We ran r²SCAN on the Heusler SnMnNi2(110) surface and found that its surface energy γ is 1.34 J/m2.